First-principles data

stannite CuZn₂InS₄ (I4̄2m, no. 121) by r²SCAN → V/N 20.4 Å^3/atom
LaRuSi2 (Cmcm), no spin by r²SCAN → V/N 19.4 Å^3/atom